Computed values

Experimentally, LuH2 (Fm-3m) has a formation enthalpy of -49.5 kcal/mol (from dissociation pressures). Within r²SCAN, fluorite-type lutetium dihydride (Fm3̄m) is found to have a formation energy of -0.8 eV/atom. Within r²SCAN, ZrTcSb (I4/mmm) is found to have a formation energy of -0.5 eV/atom. LiHg4 (Im-3m) was studied in r²SCAN, where its formation energy equals -0.1 eV/atom. monoclinic W₃O₆(BO₃)₂ (P2) was studied in r²SCAN, where its formation energy equals -2.3 eV/atom.